Relaxed structures from a DFT study of these cases:
- a Si dangling bond (backed by two Si and one Ge, a centre of the Pb family) with added F near the interface of SiO2 on Si0.5Ge0.5(001) strained to Si
- a Si dangling bond (backed by two Si and one Ge, a centre of the Pb family) near the interface of SiO2 on Si0.5Ge0.5(001) strained to Si

They can include metastable forms and reference structures, such as a clean host or a free molecule. Learned potentials proposed many of the starting structures, and made any amorphous part.

A periodic cell (FGe44H5O69Si89), relaxed in r2SCAN:
208
Lattice="10.8886 0 0 0 10.8886 0 0.5626 0.159 30.5215" pbc="T T T"
O 2.887 8.162 0.127
O 8.397 2.67 0.243
Si 4.428 4.142 0.614
Si 1.717 7.086 0.579
Si 3.957 9.323 0.619
Si 1.341 1.243 0.696
Si 9.165 9.104 0.745
Si 7.308 1.538 0.754
Si 9.462 3.786 0.836
Si 7.524 7.353 0.752
Si 2.829 5.395 1.852
Ge 5.644 8.235 1.935
Ge 5.747 2.799 2.038
Si 8.331 5.5 1.991
Ge 0.167 8.233 1.957
Si 2.834 10.883 1.994
Si 8.31 10.825 2.114
Ge 0.126 2.636 2.165
Ge 4.241 1.395 3.348
Ge 4.23 6.768 3.296
Si 1.557 4.09 3.379
Ge 9.736 6.798 3.418
Si 1.515 9.559 3.423
Si 7.041 4.164 3.465
Si 6.904 9.56 3.475
Ge 9.649 1.273 3.559
Si 2.904 8.183 4.733
Si 2.913 2.777 4.774
Si 8.346 2.776 4.85
Ge 0.198 5.406 4.837
Ge 5.581 5.442 4.825
Si 8.333 8.202 4.784
Ge 0.179 10.817 4.928
Ge 5.558 10.909 4.859
Ge 1.586 1.397 6.219
Ge 6.986 1.405 6.239
Si 4.215 4.093 6.226
Si 9.688 4.087 6.247
Ge 1.592 6.827 6.202
Ge 7.003 6.835 6.212
Si 4.186 9.521 6.208
Si 9.636 9.497 6.264
Ge 0.182 2.759 7.646
Ge 5.609 2.787 7.648
Si 2.891 5.435 7.629
Si 8.331 5.43 7.619
Ge 0.176 8.183 7.631
Ge 5.612 8.229 7.621
Si 2.887 10.875 7.623
Si 8.313 10.879 7.636
Ge 4.239 1.364 9.033
Ge 9.653 1.376 9.048
Si 1.566 4.092 9.037
Si 7.005 4.113 9.046
Ge 4.231 6.826 9.035
Ge 9.676 6.794 9.036
Si 1.537 9.56 9.02
Si 6.981 9.56 9.051
Si 2.905 2.753 10.425
Ge 11.055 5.393 10.445
Si 2.892 8.247 10.41
Si 8.335 8.207 10.412
Ge 11.048 10.874 10.449
Si 8.319 2.771 10.464
Ge 5.625 5.44 10.454
Ge 5.626 10.906 10.483
Ge 1.58 1.371 11.842
Si 4.238 4.08 11.829
Ge 1.571 6.826 11.782
Si 4.199 9.586 11.846
Si 9.633 9.55 11.826
Ge 7.006 1.405 11.938
Si 9.664 4.085 11.871
Ge 7.029 6.832 11.855
Ge 11.084 2.754 13.245
Si 2.94 5.474 13.178
Ge 10.996 8.154 13.155
Ge 5.63 8.281 13.196
Ge 5.547 2.783 13.343
Si 8.343 5.425 13.288
Si 2.872 10.886 13.312
Si 8.387 10.889 13.315
Si 1.567 4.187 14.539
Ge 4.311 6.847 14.58
Si 1.494 9.422 14.551
Ge 9.831 1.328 14.743
Si 7.014 4.093 14.699
Ge 9.673 6.84 14.686
Si 6.948 9.589 14.664
Ge 4.135 1.406 14.816
Si 2.867 8.137 15.96
Si 8.393 2.737 16.057
Si 2.857 3.033 16.097
Ge 11.097 5.436 16.058
Ge 5.764 5.603 16.075
Si 8.254 8.218 16.052
Si 11.103 10.615 16.068
Ge 5.609 10.905 16.193
O 1.463 0.133 17.096
O 1.739 2.659 17.29
Si 9.468 4.338 17.32
Si 4.155 4.526 17.342
Si 4.095 9.499 17.342
Si 7.312 1.171 17.445
Si 1.822 6.579 17.375
Si 9.4 9.705 17.391
Ge 7.017 6.991 17.691
O 3.017 5.577 17.914
O 8.391 10.905 17.902
Si 1.514 1.334 18.164
H 10.078 3.756 18.545
O 4.989 3.902 18.596
O 1.095 7.217 18.687
O 9.928 8.911 18.731
O 6.766 1.934 18.783
Si 5.408 8.496 18.912
O 11.046 1.335 19.029
F 2.752 1.121 19.119
Si 6.26 3.334 19.419
O 7.514 4.366 19.535
Si 10.641 7.647 19.469
Si 8.058 5.912 19.647
O 9.634 6.373 19.581
O 6.024 9.761 19.782
O 4.824 7.443 20.029
Si 10.809 1.266 20.636
O 5.711 3.073 20.896
O 11.097 8.148 20.938
O 9.229 1.159 20.998
O 0.561 2.609 21.227
O 7.717 6.293 21.212
O 0.641 10.806 21.202
O 4.637 0.71 21.318
Si 5.64 10.338 21.26
O 3.16 2.844 21.622
Si 4.576 7.591 21.633
Si 4.644 2.261 21.784
O 1.563 4.934 21.905
O 3.041 7.201 21.941
Si 10.936 9.452 21.875
O 7.005 10.832 21.947
Si 8.565 0.211 22.148
Si 1.694 3.316 22.125
O 4.915 9.121 22.054
O 9.349 9.683 22.133
O 5.515 6.604 22.49
Si 7.022 6.051 22.659
Si 2.315 6.046 22.806
O 6.999 4.486 23.105
O 5.195 2.468 23.298
O 0.802 9.202 23.275
O 8.771 0.933 23.57
O 1.381 2.86 23.64
O 3.448 5.216 23.611
O 1.341 6.711 23.902
O 7.724 6.901 23.85
Si 6.208 3.459 24.091
H 1.883 3.241 24.368
Si 0.668 8.08 24.43
O 10.016 7.769 24.716
Si 8.116 1.194 25.016
O 7.218 2.538 24.953
O 5.355 4.356 25.139
Si 3.931 5.106 25.138
Si 8.6 7.195 25.178
O 7.218 10.786 25.436
O 2.772 4.195 25.824
O 4.061 6.567 25.804
O 1.358 8.61 25.775
O 9.345 1.44 26.036
O 8.786 5.8 25.999
O 7.952 8.325 26.154
O 5.443 8.833 26.206
H 2.838 10.585 26.338
Si 6.9 9.531 26.419
O 0.801 2.671 26.684
Si 4.555 7.655 26.899
Si 2.154 9.427 26.92
Si 2.08 3.549 27.131
Si 10.189 2.233 27.156
O 9.4 3.614 27.498
Si 9.02 5.195 27.483
O 3.256 8.386 27.539
O 3.181 2.605 27.84
O 5.348 4.154 27.904
O 6.952 10.143 27.928
O 5.429 6.836 28.001
O 1.112 9.953 28.045
O 1.681 4.762 28.112
O 5.452 1.453 28.235
O 10.241 6.038 28.173
O 7.649 5.385 28.314
O 10.374 1.187 28.387
Si 4.635 2.82 28.509
Si 6.063 5.458 28.578
Si 6.207 0.224 28.989
Si 0.626 5.538 29.053
Si 11.05 10.764 29.073
O 9.941 9.746 29.688
O 1.44 6.737 29.773
H 7.787 7.284 29.843
O 5.127 10.225 29.811
O 7.293 0.902 29.971
O 4.486 3.123 30.096
O 10.936 4.486 30.122
H 2.473 2.307 30.222
O 5.793 5.39 30.184
O 0.995 0.327 30.378

A periodic cell (FGe44H5O69Si89, charge -2), relaxed in r2SCAN:
208
Lattice="10.8886 0 0 0 10.8886 0 0.5626 0.159 30.5215" pbc="T T T"
O 2.872 8.154 0.118
O 8.385 2.663 0.237
Si 4.411 4.135 0.63
Si 1.701 7.081 0.585
Si 3.941 9.314 0.626
Si 1.333 1.238 0.707
Si 9.151 9.102 0.744
Si 7.293 1.538 0.762
Si 9.45 3.779 0.837
Si 7.514 7.35 0.758
Si 2.81 5.387 1.856
Ge 5.631 8.228 1.937
Ge 5.733 2.795 2.049
Si 8.322 5.491 1.991
Ge 0.151 8.23 1.96
Si 2.821 10.872 2.002
Si 8.293 10.818 2.112
Ge 0.112 2.628 2.168
Ge 4.215 6.759 3.301
Ge 4.228 1.385 3.36
Si 1.545 4.079 3.386
Ge 9.723 6.79 3.424
Si 1.502 9.55 3.431
Si 7.035 4.158 3.471
Si 6.892 9.552 3.478
Ge 9.629 1.263 3.561
Si 2.891 8.174 4.738
Si 2.899 2.768 4.784
Ge 0.189 5.395 4.844
Ge 5.572 5.433 4.831
Si 8.319 8.195 4.79
Si 8.332 2.767 4.855
Ge 0.164 10.809 4.932
Ge 5.551 10.897 4.868
Ge 1.573 1.384 6.229
Si 4.208 4.081 6.234
Si 9.679 4.069 6.25
Ge 1.587 6.816 6.213
Ge 6.994 6.825 6.223
Si 4.177 9.506 6.212
Ge 6.98 1.394 6.251
Si 9.626 9.484 6.271
Si 2.889 5.422 7.64
Si 8.321 5.409 7.616
Ge 0.167 8.172 7.64
Ge 5.6 8.218 7.634
Si 2.872 10.852 7.623
Si 8.308 10.865 7.645
Ge 0.175 2.752 7.656
Ge 5.599 2.775 7.658
Ge 4.215 1.347 9.027
Si 1.564 4.082 9.049
Ge 9.67 6.768 9.034
Si 1.536 9.537 9.038
Ge 9.655 1.357 9.059
Si 7.003 4.098 9.056
Ge 4.227 6.81 9.057
Si 6.973 9.55 9.063
Si 2.899 2.739 10.433
Si 2.88 8.22 10.444
Si 8.33 8.179 10.405
Si 8.321 2.758 10.47
Ge 5.632 5.426 10.471
Ge 11.058 5.388 10.459
Ge 5.601 10.897 10.481
Ge 11.058 10.86 10.466
Si 4.238 4.058 11.832
Ge 1.572 6.793 11.839
Si 9.642 9.503 11.809
Ge 1.582 1.369 11.87
Ge 6.983 1.398 11.921
Si 9.671 4.071 11.877
Ge 7.032 6.826 11.877
Si 4.19 9.575 11.863
Si 2.946 5.411 13.218
Ge 11 8.146 13.198
Ge 5.62 8.262 13.21
Si 8.34 10.829 13.234
Ge 11.082 2.75 13.268
Si 8.356 5.418 13.295
Si 2.878 10.885 13.338
Ge 5.565 2.792 13.356
Ge 9.719 1.291 14.634
Si 1.579 4.134 14.624
Ge 4.286 6.847 14.604
Si 1.498 9.428 14.592
Si 7.02 4.126 14.732
Ge 9.677 6.806 14.736
Si 6.947 9.579 14.671
Ge 4.194 1.386 14.834
Si 8.393 2.711 16.004
Si 2.918 8.197 15.998
Si 11.046 10.709 15.994
Si 2.976 3.015 16.15
Ge 11.11 5.398 16.093
Ge 5.832 5.704 16.095
Si 8.267 8.225 16.053
Ge 5.596 10.839 16.218
O 1.363 0.415 16.945
Si 10.198 3.519 17.162
Si 4.23 4.586 17.306
Si 1.863 6.591 17.345
Si 7.317 1.156 17.395
Si 9.426 9.734 17.355
Si 3.896 9.696 17.454
O 2.246 2.68 17.628
Ge 6.971 7.158 17.76
O 3.068 5.604 17.889
O 8.397 10.902 17.903
Si 1.543 1.36 18.218
H 9.821 3.935 18.54
O 5.028 3.941 18.581
O 6.807 1.961 18.736
O 1.14 7.208 18.683
O 9.985 8.934 18.691
Si 5.34 8.561 18.808
O 11.032 1.364 19.052
F 2.56 0.846 19.323
Si 6.324 3.372 19.352
O 7.564 4.423 19.43
Si 10.661 7.639 19.406
O 9.644 6.368 19.466
Si 8.056 5.977 19.601
O 6.001 9.793 19.739
O 4.77 7.505 19.976
Si 10.816 1.26 20.647
O 5.806 3.11 20.857
O 11.06 8.111 20.913
O 9.234 1.17 21.024
O 7.781 6.3 21.205
Si 5.624 10.365 21.202
O 0.61 10.781 21.214
O 4.655 0.764 21.284
O 0.591 2.579 21.28
O 3.22 2.928 21.53
Si 4.565 7.636 21.568
Si 4.697 2.319 21.709
Si 10.898 9.416 21.841
O 1.565 4.929 21.942
O 3.045 7.212 21.943
O 6.987 10.839 21.93
O 4.883 9.165 22.02
Si 8.548 0.194 22.128
Si 1.756 3.309 22.106
O 9.311 9.654 22.108
O 5.534 6.657 22.423
Si 7.032 6.097 22.621
Si 2.337 6.053 22.805
O 7.003 4.54 23.108
O 5.201 2.524 23.249
O 0.758 9.168 23.252
O 8.766 0.879 23.576
O 1.544 2.808 23.63
O 3.484 5.236 23.611
O 7.715 6.942 23.84
O 1.37 6.705 23.924
Si 6.215 3.489 24.06
H 2.038 3.229 24.339
Si 0.668 8.068 24.422
O 10.03 7.729 24.753
O 7.227 2.551 24.908
Si 8.103 1.195 24.998
O 5.367 4.351 25.147
Si 3.948 5.109 25.137
Si 8.584 7.205 25.174
O 7.183 10.812 25.454
O 2.783 4.201 25.823
O 4.069 6.564 25.819
O 1.364 8.637 25.752
O 9.329 1.447 26.027
O 8.732 5.809 26.006
O 7.951 8.353 26.145
O 5.436 8.835 26.22
Si 6.889 9.546 26.425
H 2.849 10.594 26.357
O 0.788 2.682 26.671
Si 4.55 7.656 26.911
Si 2.149 9.433 26.916
Si 10.177 2.237 27.143
Si 2.068 3.56 27.12
O 9.386 3.618 27.485
Si 8.996 5.198 27.482
O 3.243 8.384 27.538
O 3.16 2.614 27.843
O 5.327 4.157 27.91
O 6.939 10.146 27.938
O 5.422 6.84 28.017
O 1.097 9.955 28.033
O 1.659 4.774 28.093
O 5.426 1.45 28.233
O 10.221 6.04 28.166
O 7.632 5.371 28.328
O 10.367 1.189 28.372
Si 4.616 2.821 28.514
Si 6.046 5.456 28.594
Si 6.186 0.227 28.997
Si 0.605 5.538 29.051
Si 11.04 10.766 29.068
O 9.932 9.751 29.682
O 1.421 6.732 29.772
H 7.774 7.284 29.847
O 5.105 10.223 29.812
O 7.269 0.916 29.969
O 4.476 3.12 30.099
O 10.915 4.475 30.106
H 2.471 2.304 30.236
O 5.774 5.384 30.194
O 0.993 0.335 30.361

A periodic cell (FGe44H5O69Si89), relaxed in r2SCAN:
208
Lattice="10.8886 0 0 0 10.8886 0 0.5626 0.159 30.5215" pbc="T T T"
O 2.864 8.152 0.128
O 8.377 2.66 0.25
Si 4.404 4.149 0.63
Si 1.693 7.078 0.586
Si 3.938 9.314 0.611
Si 1.312 1.239 0.706
Si 7.498 7.342 0.746
Si 9.135 9.101 0.73
Si 7.28 1.538 0.765
Si 9.447 3.773 0.838
Si 2.797 5.386 1.866
Ge 5.615 8.217 1.932
Ge 5.714 2.791 2.049
Si 8.304 5.486 1.987
Ge 0.13 8.222 1.953
Si 2.804 10.865 1.991
Si 8.271 10.809 2.112
Ge 0.096 2.62 2.181
Ge 4.199 6.753 3.303
Ge 4.206 1.374 3.351
Si 1.526 4.071 3.392
Ge 9.702 6.781 3.42
Si 1.481 9.54 3.421
Si 7.013 4.15 3.47
Si 6.868 9.539 3.477
Ge 9.608 1.249 3.559
Si 2.86 8.157 4.736
Si 2.872 2.744 4.785
Ge 0.154 5.379 4.845
Ge 5.54 5.416 4.83
Si 8.29 8.173 4.789
Si 8.304 2.746 4.853
Ge 0.129 10.786 4.925
Ge 5.513 10.878 4.863
Ge 1.528 1.361 6.221
Ge 6.941 1.375 6.242
Si 4.176 4.059 6.233
Ge 1.551 6.796 6.209
Ge 6.958 6.805 6.221
Si 4.135 9.49 6.213
Si 9.645 4.048 6.254
Si 9.591 9.464 6.269
Si 2.839 5.387 7.635
Si 8.278 5.383 7.619
Ge 11.013 8.142 7.637
Ge 5.55 8.187 7.629
Si 2.814 10.828 7.622
Si 8.259 10.84 7.638
Ge 5.563 2.748 7.657
Ge 11.019 2.714 7.662
Ge 4.153 1.33 9.011
Ge 9.626 6.739 9.032
Ge 4.179 6.766 9.045
Si 1.483 9.502 9.041
Ge 9.595 1.325 9.063
Si 1.513 4.049 9.053
Si 6.96 4.07 9.063
Si 6.917 9.524 9.05
Si 2.856 2.713 10.443
Si 8.267 8.14 10.388
Si 2.818 8.154 10.428
Ge 5.513 10.86 10.448
Si 8.266 2.724 10.485
Ge 10.993 5.34 10.459
Ge 5.573 5.387 10.476
Ge 10.985 10.815 10.465
Ge 1.52 1.325 11.842
Ge 1.511 6.733 11.84
Si 4.132 9.502 11.827
Si 9.561 9.452 11.808
Ge 6.858 1.377 11.886
Si 4.19 4.035 11.87
Si 9.619 4.037 11.906
Ge 6.979 6.787 11.869
Ge 10.905 8.055 13.186
Ge 5.562 8.218 13.203
Si 8.181 10.777 13.162
Ge 11.053 2.707 13.272
Si 2.889 5.381 13.261
Si 8.276 5.38 13.313
Si 2.787 10.782 13.266
Ge 5.481 2.74 13.405
Ge 9.557 1.23 14.482
Si 1.379 9.371 14.548
Ge 4.252 6.824 14.634
Si 1.576 4.058 14.672
Si 6.883 9.523 14.677
Ge 4.048 1.264 14.757
Si 6.94 4.119 14.774
Ge 9.595 6.758 14.77
Si 10.832 10.655 15.836
Si 8.355 2.656 15.948
Si 2.777 8.14 15.962
Ge 11.1 5.379 16.097
Si 8.237 8.233 16.098
Si 2.761 2.657 16.221
Ge 5.767 5.707 16.177
Ge 5.577 10.887 16.161
O 1.038 0.768 16.517
O 4.011 3.267 17.079
Si 10.088 3.569 17.222
Si 7.251 1.221 17.402
Si 1.809 6.567 17.401
Si 3.992 9.553 17.353
Si 9.354 9.783 17.397
Si 0.927 2.017 17.562
Si 4.345 4.719 17.692
Ge 6.972 7.153 17.802
O 8.329 10.97 17.938
O 2.98 5.565 17.996
F 3.025 10.573 18.158
O 6.707 2.158 18.633
H 9.709 3.918 18.602
O 1.116 7.303 18.676
O 9.954 9.022 18.728
Si 5.364 8.542 18.905
O 0.542 1.316 18.994
O 5.187 4.409 19.041
Si 6.441 3.492 19.513
O 9.663 6.462 19.494
Si 10.664 7.746 19.45
O 7.754 4.45 19.558
Si 8.101 6.04 19.704
O 5.898 9.891 19.702
O 4.803 7.536 20.079
Si 11.076 1.302 20.568
O 9.475 1.248 20.925
O 11.116 8.207 20.931
O 6.047 3.006 20.985
O 0.809 2.66 21.153
Si 5.714 10.434 21.223
O 0.822 10.832 21.209
O 7.808 6.392 21.277
O 4.699 0.789 21.392
O 3.404 3.046 21.483
Si 4.648 7.693 21.689
O 7.157 10.946 21.703
Si 4.819 2.352 21.8
O 1.7 5.021 21.884
Si 11.035 9.517 21.878
Si 8.692 0.349 22.044
Si 1.919 3.403 22.045
O 3.115 7.344 22.06
O 5.094 9.204 22.088
O 9.463 9.818 22.14
O 5.576 6.662 22.507
Si 7.087 6.141 22.713
Si 2.395 6.124 22.841
O 7.076 4.581 23.173
O 5.251 2.578 23.346
O 0.868 9.217 23.284
O 8.735 1.081 23.48
O 1.672 2.859 23.543
O 3.521 5.285 23.647
O 1.365 6.724 23.924
O 7.767 7.015 23.893
Si 6.272 3.553 24.15
H 2.118 3.265 24.294
Si 0.725 8.11 24.452
O 10.077 7.814 24.775
Si 8.141 1.245 24.968
O 7.259 2.604 25.006
O 5.418 4.448 25.195
Si 3.973 5.16 25.181
Si 8.648 7.263 25.226
O 7.256 10.82 25.382
O 2.819 4.216 25.831
O 1.444 8.643 25.779
O 4.055 6.617 25.855
O 9.395 1.441 25.971
O 8.786 5.848 26.021
O 8.012 8.399 26.198
O 5.489 8.854 26.193
Si 6.931 9.589 26.402
H 2.847 10.661 26.387
O 0.808 2.691 26.639
Si 4.591 7.707 26.927
Si 2.189 9.476 26.946
Si 10.202 2.24 27.114
Si 2.076 3.571 27.113
O 9.401 3.616 27.458
Si 9.006 5.194 27.487
O 3.314 8.466 27.576
O 3.146 2.619 27.855
O 5.293 4.185 27.923
O 6.948 10.218 27.901
O 5.458 6.871 28.024
O 1.648 4.78 28.084
O 1.11 9.955 28.058
O 10.207 6.034 28.21
O 10.376 1.193 28.347
O 5.414 1.477 28.251
O 7.628 5.346 28.315
Si 4.597 2.842 28.526
Si 6.048 5.47 28.595
Si 6.18 0.248 28.989
Si 0.607 5.528 29.061
Si 11.031 10.773 29.063
O 9.915 9.759 29.676
O 1.425 6.723 29.779
H 7.758 7.271 29.838
O 5.119 10.214 29.802
O 7.261 0.918 29.977
O 4.451 3.137 30.112
O 10.937 4.459 30.127
H 2.453 2.309 30.242
O 5.777 5.394 30.201
O 0.955 0.343 30.378

A periodic cell (FGe44H5O69Si89, charge -1, net moment 1 μB), relaxed in r2SCAN:
208
Lattice="10.8886 0 0 0 10.8886 0 0.5626 0.159 30.5215" pbc="T T T"
O 2.874 8.164 0.114
O 8.39 2.672 0.238
Si 4.411 4.142 0.641
Si 1.703 7.094 0.587
Si 3.941 9.324 0.624
Si 1.333 1.251 0.709
Si 9.148 9.107 0.747
Si 7.298 1.549 0.767
Si 9.452 3.787 0.843
Si 7.513 7.359 0.759
Si 2.809 5.398 1.857
Ge 5.631 8.24 1.932
Si 8.321 5.5 1.987
Ge 0.151 8.242 1.959
Si 2.825 10.883 1.993
Ge 5.739 2.805 2.053
Si 8.295 10.824 2.112
Ge 0.115 2.639 2.17
Ge 4.218 6.771 3.293
Ge 4.23 1.392 3.351
Si 1.548 4.087 3.382
Ge 9.724 6.797 3.417
Si 1.511 9.56 3.42
Si 7.042 4.168 3.468
Si 6.894 9.558 3.473
Ge 9.631 1.272 3.557
Si 2.895 8.183 4.723
Si 2.903 2.774 4.768
Si 8.338 2.78 4.844
Ge 0.185 5.397 4.835
Ge 5.575 5.44 4.818
Si 8.321 8.203 4.772
Ge 0.172 10.818 4.915
Ge 5.547 10.899 4.856
Ge 1.576 1.395 6.215
Ge 6.984 1.399 6.227
Si 4.21 4.085 6.214
Si 9.68 4.074 6.249
Ge 1.592 6.819 6.191
Ge 7.002 6.83 6.208
Si 4.174 9.509 6.203
Si 9.636 9.488 6.242
Ge 0.181 2.762 7.649
Ge 5.601 2.782 7.628
Si 2.885 5.417 7.61
Si 8.32 5.413 7.605
Ge 0.171 8.177 7.609
Ge 5.604 8.223 7.61
Si 2.86 10.849 7.602
Si 8.321 10.868 7.598
Ge 4.205 1.355 8.986
Ge 9.649 1.359 9.029
Si 1.568 4.1 9.04
Si 7.003 4.098 9.032
Ge 4.22 6.805 9.02
Ge 9.674 6.78 9.011
Si 1.532 9.529 9.016
Si 7.008 9.547 9.009
Si 2.9 2.741 10.405
Si 8.329 2.767 10.434
Ge 5.618 5.419 10.437
Ge 11.061 5.413 10.448
Si 2.878 8.207 10.405
Si 8.34 8.185 10.382
Ge 11.032 10.84 10.433
Ge 5.628 10.895 10.382
Si 4.261 9.543 11.747
Ge 1.573 1.344 11.805
Ge 6.963 1.399 11.845
Si 4.231 4.062 11.816
Si 9.674 4.08 11.847
Ge 7.04 6.808 11.828
Si 9.625 9.505 11.818
Ge 1.559 6.831 11.852
Ge 11.069 2.723 13.21
Si 2.919 5.397 13.199
Ge 5.627 8.235 13.167
Si 8.247 10.813 13.189
Si 2.977 10.864 13.158
Ge 5.588 2.798 13.311
Si 8.354 5.423 13.267
Ge 11.013 8.219 13.252
Ge 9.59 1.316 14.52
Si 1.741 9.414 14.496
Si 1.571 4.08 14.583
Ge 4.351 6.757 14.558
Ge 4.185 1.377 14.708
Si 7.013 4.139 14.712
Ge 9.643 6.827 14.719
Si 6.915 9.541 14.67
O 1.215 10.396 15.694
Si 2.913 8.021 15.917
Si 8.319 2.681 15.984
Ge 11.091 5.384 16.014
Si 2.928 2.877 16.093
Ge 5.767 5.601 16.131
Si 8.243 8.221 16.086
Ge 5.559 10.879 16.147
Si 10.752 0.232 16.231
Si 9.992 3.71 17.25
Si 4.115 4.485 17.327
Si 1.779 6.531 17.336
Si 3.973 9.521 17.33
Si 7.217 1.167 17.424
O 2.095 2.22 17.371
Si 9.315 9.77 17.427
Si 0.51 1.909 17.634
Ge 6.893 7.137 17.741
O 2.945 5.508 17.893
O 8.223 10.88 17.986
F 2.886 10.453 18.079
O 4.894 3.911 18.642
H 9.549 4.173 18.572
O 1.044 7.21 18.629
O 6.724 2.01 18.735
O 9.919 8.967 18.734
Si 5.325 8.526 18.906
O 11.152 1.313 19.123
Si 6.226 3.398 19.393
O 7.438 4.484 19.438
Si 10.599 7.661 19.42
O 9.549 6.412 19.473
Si 7.96 6.026 19.644
O 5.909 9.816 19.767
O 4.748 7.489 20.057
Si 10.865 1.24 20.688
O 5.766 3.114 20.902
O 11.06 8.11 20.908
O 9.269 1.137 21.023
O 7.714 6.337 21.239
O 4.633 0.766 21.324
O 0.573 2.58 21.336
Si 5.608 10.374 21.262
O 0.661 10.764 21.255
O 3.191 2.909 21.578
Si 4.539 7.636 21.661
Si 4.67 2.321 21.774
Si 10.921 9.403 21.87
O 7.005 10.829 21.913
O 1.556 4.934 21.969
O 3.016 7.224 22.005
Si 8.568 0.188 22.142
O 4.88 9.169 22.077
O 9.335 9.649 22.132
Si 1.734 3.315 22.163
O 5.504 6.657 22.502
Si 7.008 6.101 22.681
Si 2.319 6.044 22.86
O 6.993 4.535 23.125
O 5.197 2.516 23.298
O 0.785 9.127 23.266
O 8.759 0.893 23.576
O 3.479 5.221 23.636
O 1.521 2.828 23.686
O 7.707 6.948 23.874
O 1.352 6.676 23.984
Si 6.218 3.489 24.102
H 2.008 3.248 24.403
Si 0.665 8.056 24.465
O 10.017 7.743 24.764
O 7.236 2.551 24.932
Si 8.113 1.194 25.016
O 5.373 4.364 25.172
Si 3.947 5.112 25.169
Si 8.582 7.208 25.211
O 7.197 10.805 25.453
O 2.784 4.201 25.844
O 4.068 6.576 25.826
O 1.356 8.639 25.784
O 9.347 1.444 26.029
O 8.734 5.804 26.02
O 7.952 8.352 26.178
O 5.439 8.842 26.224
Si 6.891 9.551 26.442
H 2.851 10.596 26.357
O 0.79 2.688 26.689
Si 4.554 7.666 26.924
Si 2.154 9.443 26.938
Si 2.069 3.562 27.147
Si 10.18 2.239 27.158
O 9.379 3.614 27.493
Si 8.997 5.194 27.5
O 3.25 8.393 27.552
O 3.161 2.613 27.86
O 5.319 4.168 27.921
O 6.944 10.163 27.945
O 5.429 6.847 28.023
O 1.667 4.783 28.11
O 1.111 9.973 28.054
O 5.433 1.463 28.237
O 10.224 6.039 28.171
O 7.631 5.372 28.339
O 10.363 1.191 28.383
Si 4.617 2.828 28.529
Si 6.046 5.462 28.607
Si 6.188 0.24 29.006
Si 0.608 5.548 29.062
Si 11.039 10.773 29.084
O 9.932 9.749 29.684
O 1.419 6.748 29.776
H 7.772 7.29 29.848
O 5.106 10.233 29.811
O 7.271 0.927 29.977
O 4.478 3.124 30.113
O 10.919 4.485 30.116
H 2.461 2.309 30.225
O 5.772 5.394 30.205
O 0.976 0.345 30.385
